Calculated properties

scalar-relativistic Hartree-Fock run on Zr + In system (two neutral atoms in free space), spin treatment: unrestricted, state: lowest found (remark: unlike r2SCAN's) finished: N↑ − N↓ at 0.4 Å separation = 3, N↑ − N↓ at 0.45 Å separation = 5, N↑ − N↓ at 0.7 Å separation = 5, N↑ − N↓ at 0.8 Å separation = 5, N↑ − N↓ at 0.9 Å separation = 5, N↑ − N↓ at 1 Å separation = 5
scalar-relativistic r2SCAN run on Cl + Tl system (two neutral atoms in free space), spin treatment: unrestricted, state: lowest found finished: N↑ − N↓ at 0.3 Å separation = 2, N↑ − N↓ at 0.35 Å separation = 2, N↑ − N↓ at 0.4 Å separation = 2, N↑ − N↓ at 0.45 Å separation = 2, N↑ − N↓ at 0.5 Å separation = 2, N↑ − N↓ at 0.6 Å separation = 2
scalar-relativistic ωB97M-V run on an isolated pair of neutral P and Lu atoms, lowest electronic state found, spin-unrestricted (remark: unlike r2SCAN's) finished: N↑ − N↓ at 1.1 Å separation = 0.00, N↑ − N↓ at 1.2 Å separation = 0.00
scalar-relativistic r2SCAN run on Mo + Ir system (two neutral atoms in free space), spin treatment: unrestricted, state: lowest found finished: N↑ − N↓ at 1 Å separation = 3, N↑ − N↓ at 1.1 Å separation = 3, N↑ − N↓ at 1.2 Å separation = 3, N↑ − N↓ at 1.3 Å separation = 3, N↑ − N↓ at 1.4 Å separation = 3, N↑ − N↓ at 1.5 Å separation = 3
scalar-relativistic ωB97M-V run on Zr + Pt system (two neutral atoms in free space), spin treatment: unrestricted, state: lowest found (remark: unlike r2SCAN's) finished: N↑ − N↓ at 0.35 Å separation = 2, N↑ − N↓ at 0.4 Å separation = 0.00, N↑ − N↓ at 0.6 Å separation = 2
scalar-relativistic r2SCAN run on an isolated pair of neutral Ga and Tc atoms, lowest electronic state found, spin-unrestricted finished: N↑ − N↓ at 1.3 Å separation = 2, N↑ − N↓ at 1.4 Å separation = 2, N↑ − N↓ at 1.5 Å separation = 4, N↑ − N↓ at 1.6 Å separation = 4, N↑ − N↓ at 1.8 Å separation = 4, N↑ − N↓ at 2 Å separation = 4
scalar-relativistic r2SCAN run on N + S system (two neutral atoms in free space), spin treatment: unrestricted, state: lowest found finished: N↑ − N↓ at 0.35 Å separation = 1, N↑ − N↓ at 0.4 Å separation = 1, N↑ − N↓ at 0.45 Å separation = 1, N↑ − N↓ at 0.5 Å separation = 1, N↑ − N↓ at 0.6 Å separation = 1, N↑ − N↓ at 0.7 Å separation = 3
scalar-relativistic r2SCAN run on He + Be system (two neutral atoms in free space), spin treatment: unrestricted, state: lowest found finished: N↑ − N↓ at 0.6 Å separation = 2, N↑ − N↓ at 0.7 Å separation = 2, N↑ − N↓ at 0.8 Å separation = 2, N↑ − N↓ at 0.9 Å separation = 2, N↑ − N↓ at 1 Å separation = 0.00, N↑ − N↓ at 1.1 Å separation = 0.00